methylated a-SiO₂ representing SiOCH, with surface densities of 2.8 nm⁻² for Si-CH₃ and 1.4 nm⁻² for OH, (tert-butylimido)tris(dimethylamido)tantalum adsorbed, surface cell area 1.45 nm², p = 10 Pa by transition-state theory on optB88-vdW//r2SCAN+rVV10 (remark: not checked against measurements; one patch of a glass that a learned potential made; the slab may have a lower form) → log10 θeq of the intact molecule at 250 °C, neglecting reactions -7.1